First-principles data

interstitial O in amorphous InGaZnO4 of low density (5.24 g/cm³)
functional: HSE06 (relaxed in HSE06)
remark: a learned potential made the glass; not checked against measurements; it may sooner change its charge at some sites; a lower hop is often missed; the sites that gave a value needn't be typical
standard deviation over sites of the lowest single-hop barrier (charge -2, the spare oxide ion moves on): 0.41 eV

gas-phase dissociative electron attachment e⁻ + CrCp(CO)(NO) → CrCp(CO)⁻ + NO
functional: ωB97M-V//ωB97X-D3(BJ)
remark: not checked against measurements; spin-contaminated; a structure keeps a stray imaginary mode
thermochemical threshold at 0 K: 1.48 eV

monoclinic HfO$_{2}$ in #14, Si–Nb defect pair ($\mathrm{Si_{Hf}}$–$\mathrm{Nb_{Hf}}$), spin magnetic moments of 0 and 1 μB in charge states +1 and 0, respectively
functional: r2SCAN
remark: the host also self-traps holes; such barriers missed their lab check, and real ones can be far lower
classical h⁺ capture barrier (CCD curve crossing, q$_{initial}$ = 0): 2.13 eV
Marcus barrier for hole capture in charge state 0: 2.09 eV

α-cristobalite SiO$_{2}$(101) at a single-silanol coverage of 4.9 groups/nm², etch step (*NH)SiF2(CH3) + HF(g) → *NH2 + SiF3(CH3)(g) (HF breaking the last Si-N back bond), computational cell spanning 1.63 nm² in the surface plane
functional: HSE06-D3(BJ)//r²SCAN+rVV10 with a CCSD(T) cluster correction
remark: r2SCAN+rVV10 missed its lab check on barriers
barrier height ΔE‡ above the adsorbed pre-reaction complex: 0.58 eV
transition-state energy relative to the separated reactants: 0.17 eV
reverse barrier height measured from the adsorbed product state: 1.14 eV
largest forward energy span between any two states of the reaction profile, including desorption: 0.58 eV

TiBr4 adsorbed on Al-terminated γ-TiAl(110) precovered with 17.5 Al per nm², 1.37 nm² of surface per periodic cell
functional: rev-vdW-DF2
adsorbate net charge from Bader charge analysis: -1.67 e
change in surface work function after adsorption: 0.06 eV
upper end of the adsorbate's harmonic vibrational spectrum: 231 1/cm

gas-phase reaction MoOF4 + Si(OSiH3)3 → MoF4 + Si(O)(OSiH3)3, second reactant: a molecular model of an E′ centre, which is a threefold Si with an unpaired electron; surface modeled: silica
functional: ωB97M-V//ωB97X-D3(BJ)
remark: not checked against measurements; the pair has a much lower bound form, so the molecule may stay on the site instead
heat of reaction ΔH at 298 K: 38.2 kJ mol⁻¹
Gibbs free energy of reaction at 100 °C and 1 bar: 23.8 kJ mol⁻¹
Gibbs free energy of reaction at 200 °C and 1 bar: 20.5 kJ mol⁻¹
Gibbs free energy of reaction at 300 °C and 1 bar: 17.2 kJ mol⁻¹
Gibbs free energy of reaction at 400 °C and 1 bar: 13.9 kJ mol⁻¹

Ni on Si's site near the interface of pseudomorphic Si0.75Ge0.25 on Si(001), 1.9 Å into the Si from interface 1, at a site bonded to 4 Si
functional: HSE06
remark: one site in one model
net spin magnetic moment in charge state +1: 1 Bohr magnetons
nearest-neighbor distance of the Ni atom, to Si, charge state +1: 2.261 Å
IAO charge of the Ni atom, charge state +1: 0.38 e
maximum Hirshfeld spin moment on a single atom (Ni), charge state +1: 0.32 Bohr magnetons

chlorine diffusion in bulk face-centered cubic rhodium
functional: PBEsol
remark: the same calculation in r2SCAN missed its lab check
E$_{m}$ of the Cl–vacancy complex on Rh sites: 2.39 eV
migration barrier of the Cl interstitial or interstitialcy: 1.51 eV

wurtzite AlN in P63mc, C on N's site next to Zr on Al's site, charge -1, spin 1/2, about Cs symmetry
functional: r²SCAN on HSE06 geometries
summed spin population Σρ(Al): 0.27 electrons
summed spin population Σρ(C): 0.02 electrons
summed spin population Σρ(N): 0.25 electrons
summed spin population Σρ(Zr): 0.45 electrons

β-Si$_{3}$N$_{4}$ in #176, Rh at the Si position ($\mathrm{Rh_{Si}}$), charge 0, spin 1/2, about Cs symmetry, nucleus: Si with 4 N at 1.71 to 1.75 Å, 2.96 Å from the atom with the most spin, mean of 2 alike
functional: DD-PBE0 on HSE06 geometries
remark: the isotropic part lacks core polarization
²⁹Si isotropic hyperfine coupling constant: -7.57 MHz
anisotropic part b of the silicon-29 hyperfine interaction (where A∥ = a + 2b): -0.90 MHz

In-Ga-O in the amorphous phase (In:Ga at. ratio 2:1), O atom (bonded to 2 In and 1 Ga; 2.87 Å from the defect) (the higher in shift of 2 such) at interstitial H (charge -1; as H on metal; nearest metals Ga at 1.6 Å, In at 2.1 Å, In at 2.6 Å, In at 3.2 Å and In at 3.5 Å)
functional: r2SCAN
remark: not checked against measurements; a learned potential made the glass; usually not the lowest form at this charge; without the cell's charged background, about 0.2 eV higher per unit of positive charge; with the core hole its sign may differ
ΔE$_{B}$(O 1s, initial state) with respect to the pristine-film O average: -0.05 eV
change in the atom's initial-state O 1s binding energy on introducing the defect: -0.11 eV

AlAs:O (F-43m, [O] = 1.4×10²¹ cm⁻³, 6.25% of the As sublattice), periodic dopant array, charge state q = 0, cell fixed to the undoped r2SCAN lattice, local symmetry 3m, no SOC
functional: LAK on r²SCAN geometries
remark: not checked against measurements
calculated VBM-referenced mean energy of the in-gap impurity band (IB) for minority spin: 2.14 eV
calculated lowest energy of the in-gap impurity band in the minority-spin channel with respect to the valence band edge: 1.59 eV
calculated E$_{top}$ − E$_{VBM}$ of the minority-spin in-gap impurity band: 2.30 eV
percentage occupancy of the spin-down (minority) impurity band in the gap: 0.0 %
in-gap IB weight on O (minority spin, ↓): 12 %
combined contribution of the sites adjacent to the O dopant to the spin-minority defect band in the gap: 33 %